1. Ba3CdO9Tc2 in No. 164: r²SCAN conduction-band effective mass 2.70 m0
2. GaMoNb in No. 107: r²SCAN C11 294 GPa, C12 144 GPa, C13 131 GPa, C33 331 GPa, C44 88.9 GPa, C66 127 GPa
3. MgPrRh in No. 62: r²SCAN compression modulus 77 GPa
4. kröhnkite-type Na2Mn(SO4)2·2H2O: r2SCAN+U C11 77.1 GPa, C12 28.7 GPa, C13 39.4 GPa, C22 69.0 GPa, C23 25.5 GPa, C33 77.3 GPa